Crystal & Symmetry & Theory & Remark & Result \\
\hline
Ti$_{3}$NbIn & Cmcm, No. 63 & r2SCAN & - & average atomic basin volume of titanium from Bader analysis 14.1 Å³; average atomic basin volume of niobium from Bader analysis 23.0 Å³; average atomic basin volume of indium from Bader analysis 26.7 Å³ \\
K$_{3}$Na$_{3}$CdBr$_{8}$ & R-3m, No. 166 & r2SCAN+rVV10 shifted to the HSE06 gap & - & static refractive index n(0) 1.69; clamped-ion dielectric permittivity ε(∞) 2.85; real part of the complex refractive index at 589 nm 1.72; long-wavelength birefringence 0.000; birefringence at a wavelength of 589 nm 0.000; Abbe number V$_{d}$ 33 \\
LaMgZn$_{2}$Si$_{2}$ & P-3m1, No. 164 & r2SCAN & - & interband contribution to ε$_{2}$ at 0.5 eV 21; interband contribution to ε$_{2}$ at 0.75 eV 19; interband contribution to ε$_{2}$ at 1 eV 18; interband contribution to ε$_{2}$ at 1.25 eV 24; interband contribution to ε$_{2}$ at 1.5 eV 21; interband contribution to ε$_{2}$ at 2 eV 22 \\
Hf$_{4}$CuZn & P4/mmm, No. 123 & r2SCAN & - & interband contribution to ε$_{2}$ at 0.5 eV 48; interband contribution to ε$_{2}$ at 0.75 eV 33; interband contribution to ε$_{2}$ at 1 eV 34; interband contribution to ε$_{2}$ at 1.25 eV 29; interband contribution to ε$_{2}$ at 1.5 eV 24; interband contribution to ε$_{2}$ at 2 eV 19 \\
Ti$_{3}$NiIr$_{2}$Zn$_{2}$Al & Amm2, No. 38 & r2SCAN & - & magnetization M 0.02 μ_B/atom \\
BiMnRuO$_{6}$ & P4$_{2}$nm, No. 102 & r2SCAN+U & - & average atomic basin volume of bismuth from Bader analysis 14.1 Å³; average atomic basin volume of manganese from Bader analysis 7.9 Å³; average atomic basin volume of ruthenium from Bader analysis 10.4 Å³; average atomic basin volume of oxygen from Bader analysis 12.4 Å³ \\
PbMnPuO$_{5}$ & C2/c, No. 15 & r2SCAN+U shifted to the HSE06 gap & - & calculated optical absorption onset relative to E$_{g}$ 0.10 eV; energy at which direct absorption first reaches 10 per micrometre 2.01 eV; direct absorption coefficient at 589 nm 18 per μm; ideal solar cell efficiency for a 0.5 μm thick absorber with direct absorption only 26.7 % \\
Y$_{8}$Ge$_{5}$Se & I-4, No. 82 & r2SCAN & metallic, and in good metals electrons carry most of the heat & Pugh's ductility index (B/G) 1.98; longitudinal speed of sound 4.61 km s⁻¹; sound velocity v$_{T}$ (shear mode) 2.53 km s⁻¹; average acoustic velocity 2.82 km s⁻¹; T$_{Debye}$ 290 K; κ$_{min}$ 0.64 W/(m K) \\